Calculated properties

Ti2Co3Ge (P63/mmc) was studied in r2SCAN, where its d(log moment)/d(log volume) equals 23.4.